DFT results

Crystal & Space group & Functional & Absorption cross section per unit volume of a small sphere in water from 400 to 700 nm [μm²/μm³] & Absorption cross section per unit volume of a small sphere in water from 700 to 1350 nm [μm²/μm³] \\
\hline
intermetallic CaNiAl₅ & P4/mmm & r2SCAN & 12 & 5.0 \\
Ca₃Pd₆PtB₂ (calcium palladium platinum boride) & R3̄m & r2SCAN & 22 & 4.7 \\